Compound  System  Functional  Remark  Result
Ru-site Si at the coincidence interface of RuAl(110) on O-terminated α-quartz SiO2(0001)  solute replacing the most open Ru atom, one per 1.26 nm², 10:6 surface-cell coincidence, 0° rotation, strain on SiO2 1.1% and -1%  r2SCAN  not checked against measurements; an idealized interface, with no sites tried inside the SiO2; the partner has distorted; may not be fully relaxed; the host has moments that may be an artifact; the interface was relaxed in a higher electronic state  segregation energy from a substitutional site in bulk RuAl (negative if bound) -2.71 eV
Sn→Ru substitution (Sn in place of Ru) at the Σ3 (112)[1-10] symmetric tilt GB in CsCl-structure RuAl  Γ = 1/0.87 atoms/nm²  r2SCAN  not checked against measurements; the host has moments that may be an artifact  segregation energy from a substitutional site in bulk RuAl (negative if bound) (most stable site) -0.50 eV